[hybrid DFT (HSE06)] Cs₂GeF₂Cl₄ in No. 139: formation energy from the elements = -1.96 eV per atom
[BEEF-vdW] Ni5Sn in Cmmm (remark: doubtful): total magnetic moment per atom = 0.04 μ_B/atom
[hybrid DFT (HSE06)] CsRu₂As₂ in No. 139: C33 = 46.64 GPa, C44 = 18.85 GPa, Poisson's ratio (Voigt–Reuss–Hill average) = 0.297, polycrystalline longitudinal elastic wave velocity vl = 3.174 km/s, S-wave velocity of the polycrystalline material = 1.705 km/s, Debye temperature from elastic wave velocities = 195.0 K
[DFT (PBEsol)] Zn₂AlNO₂ in No. 36, (100) slab, 14.2-Å-thick slab: theoretical E_gap = 1.89 eV
[r2SCAN0] NaAgZnCdIn₂S₆ in No. 6 (remark: doubtful: it includes the strain energy of another functional's geometry): enthalpy of mixing ΔH_mix from the Pm end members NaAgCd₂In₂S₆ and NaAgZn₂In₂S₆ = -0.001 meV atom⁻¹
[PBEsol+D3] Cs2SnCl2I2 in I4/mmm, (100) surface, 5.5 Å film: theoretical Eg (direct) = 2.615 eV; vs measured: bulk Cs2SnCl2I2 (I4/mmm): optical gap 2.62 eV (powder, diffuse reflectance)
[DFT (r2SCAN)] ordered Hf₁.₅Zr₀.₅CN in No. 160, neutral hafnium vacancy (V_Hf) (site 3 of 3), 32 atoms/cell: average outward displacement of the defect's nearest neighbors = 0.108 Å, maximum atomic displacement in the host lattice = 0.125 Å
[r2SCAN+rVV10] 2H-NbS2 in P63/mmc, Ge substituting for S, 25% Ge: DOS within ~0.4 eV of EF = 0.489 states/eV per atom
[DFT (r2SCAN)] Ag₃RhPt₅ in No. 42: cell volume per atom = 15.7 Å³/atom
[DFT (r2SCAN)] AuIn₈ in No. 139: cell volume per atom = 24.8 Å³/atom
[DFT (r2SCAN)] ordered Mg₀.₂₅Cd₀.₇₅Po in No. 121, silver atom occupying a magnesium lattice site (Ag_Mg), sublattice concentration 1/4: substitution energy E_sub = 2.12 eV
[DFT-LDA] Nb7Rh6 in R-3m, (10-11) surface, 13.3 Å film: theoretical E_gap = 0.00 eV
[LDA (VWN)] SrPb₂Te₂Se in No. 71: hole effective mass (harmonic mean over directions) = 0.182 m₀
[hybrid DFT (HSE06)] HfIn2 in P4/mmm, Hg substituting for In, 1 in 16: substitution energy E_sub = 0.32 eV
[DFT (r2SCAN)] Ti₃Ir₂RhIn₃ in No. 189: ρ = 10.66 g cm⁻³, average nearest-neighbor distance = 2.714 Å, lattice constant a = 7.575 Å, length of lattice vector c = 3.058 Å, mean bond length at the Ti site for 13-fold coordination = 2.944 Å
[DFT (PBEsol)] LaSn₂Sb in No. 123: DOS within ~0.4 eV of EF = 0.613 states/eV per atom
[SevenNet-0 (machine-learned potential)] ordered Mg₀.₅Cd₀.₅S in No. 160, (112̄0) slab, 6.1-Å-thick slab: γ_surf = 0.51 J m⁻²
[DFT-LDA] AgGaOS in No. 14, (001) slab, 5.8-Å-thick slab: electron affinity χ = 4.46 eV
[r2SCAN+D4] Rb₂Cd₂OSe₂ in No. 12: hole effective mass (harmonic mean over directions) = 0.676 m₀
[DFT-LDA] Pt₆Ni₅Si in No. 65, (010) slab, 17.3-Å-thick slab (remark: doubtful: it includes the strain energy of another functional's geometry): γ_surf = 2.81 J m⁻²
[hybrid DFT (HSE06)] HgP₂ in No. 33, (100) slab, 14.7-Å-thick slab: E_vac − E_VBM = 5.12 eV
[r2SCAN+rVV10] IrCo2Al in P4/mmm, (110) surface, 3.7 Å film: total magnetic moment per atom = 1.15 μ_B/atom
[DFT (r2SCAN)] HgAsP in No. 156, (112̄0) slab, 7.0-Å-thick slab (remark: doubtful: it includes the strain energy of another functional's geometry): γ_surf = 0.41 J m⁻²
[r2SCAN+SOC] Pd₃Au₂Al in No. 12, neutral aluminum vacancy (V_Al), supercell size: 36 atoms, reference: pure elements (remark: doubtful: it includes the strain energy of another functional's geometry): ΔEf = 3.04 eV